First-principles data

| Formula | Space group | Method | Atomisation energy per atom calculated with AFQMC [eV/atom] | Fraction of the cohesive energy due to electron correlation [%] | measured |
|---|---|---|---|---|---|
| tetragonal yttrium orthoniobate | - | AFQMC on cohesion (with the RPA's size correction) | 7.20 | 36 | - |
| LiCa2CuSeS2 | R3m | AFQMC on cohesion (with the RPA's size correction) | 4.24 | 32 | - |
| wurtzite aluminum monophosphide | - | AFQMC on cohesion (with the RPA's size correction) | 4.31 | 38 | AlP (F-43m): cohesive energy = 4.26 eV per atom (bulk 3D crystal) |
| Fr2HgO2 | No. 139 | AFQMC on cohesion (with the RPA's size correction) | 2.60 | 67 | - |
| Ba4SnC3 | No. 12 | AFQMC on cohesion (with the RPA's size correction) | 4.47 | 38 | - |
| Ga2TeSe2 | I41md | AFQMC on cohesion (with the RPA's size correction) | 3.31 | 45 | - |
| SiOF2 | No. 40 | AFQMC on cohesion (with the RPA's size correction) | 5.57 | 27 | - |
| cristobalite-type boron arsenate | - | AFQMC on cohesion (with the RPA's size correction) | 5.24 | 40 | - |